DFT results

SbP4TaO10 (space group Pc), -1.5% biaxial strain in the (010) plane by DFT (PBE) → length of lattice vector a 7.756 Å, b lattice parameter 10.25 Å, length of lattice vector c 6.666 Å, mass per unit volume 4.008 g/cm^3, mean NN distance 1.677 Å, shortest center-to-vertex distance in the O coordination polyhedron 1.590 Å
MgPbSSe (space group P3m1) by GW (G₀W₀@PBE) → calculated energy band gap 1.92 eV
BGaIn4N6 (space group Cm, No. 8) by HSE06 hybrid DFT → calculated min. direct gap 1.663 eV
Li9P2N (space group R-3m), +3% biaxial strain in the (10-10) plane, other dimensions held by HSE06@PBE → calculated energy band gap 1.74 eV
NbO6SbSn2 (space group Pmm2, No. 25) by DFT-LDA (remark: doubtful: it includes the strain energy of another functional's geometry) → heat of formation -1.77 eV per atom
Al4Ni3Pt (space group P4/mmm, No. 123), -4.5% uniaxial strain along [110], other dimensions held by DFT (PBEsol) → D(E) averaged from about 0.2 eV below to about 0.2 eV above EF 0.409 states/eV per atom, elastic strain energy 27.52 meV/atom, uniaxial stress (tension positive) -15.86 GPa
HfMnGe (space group P-62m) by vdW-DF-cx → D(E) averaged from about 0.2 eV below to about 0.2 eV above EF 0.927 states/eV per atom, near-EF spin polarization -22.79 %, maximum local spin moment 2.239 Bohr magnetons
S3TeZr2 (space group P3m1, No. 156) by PBE+D3(BJ) → volume per atom 23.7 Å^3/atom